With DFT-r2SCAN, we obtain for Ar migration by the interstitial mechanism in Ni2Al3 in P-3m1 (at the highest saddle for diffusion within the (001) plane, Ar next to 8 Al and 4 Ni, host Al displaced off the lattice sites) a shortest Ar-Al distance of 2.44 Å, a shortest Ar-Ni distance of 2.55 Å and a distance of Ar from the nearest ideal Al site (a vacated one) of 1.87 Å.